First-principles data

[r2SCAN+rVV10] hydroxylated m-HfO2(001) with 7.6 bridging OH/nm², band of the antisymmetric Hf-O stretch of OH bonded to two Hf (mixed with the symmetric Hf-O stretch of OH bonded to two Hf; bend of OH bonded to two Hf; 4 modes per cell), 1.1 nm² surface cell: mean length of the stretching bonds = 2.151 Å, Cartesian force constant between the bond's two atoms (along the bond) = 5.0 eV/Å²
[r2SCAN+rVV10] α-cristobalite SiO2(101) with a single-silanol density of 4.9 nm⁻², reaction Ge-O-H* + SiH3(NiPr2) → Ge-O-SiH3* + HNiPr2 (next cycle's ligand exchange; following O-H* + GeCl4 → O-GeCl3* + HCl and then O-GeCl3* + H2O → O-GeCl2(OH)* + HCl and then O-GeCl2(OH)* + H2O → O-GeCl(OH)2* + HCl and then O-GeCl(OH)2* + H2O → O-Ge(OH)3* + HCl; the grafted Ge is bonded to one O of the surface), cell area 1.63 nm²: length of the new Si-O bond in the product = 1.65 Å, length of the new H-O bond in the product = 0.97 Å